Simulation summary

We ran ωB97X-D3(BJ) on gaseous S(O)H2⁻ (doublet, in loosely held pieces, anion of: dihydridooxosulfur) and found that its lowest integrated spin density on a single H atom (Hirshfeld partitioning) is 0.00 and its highest H Hirshfeld spin population is 0.03.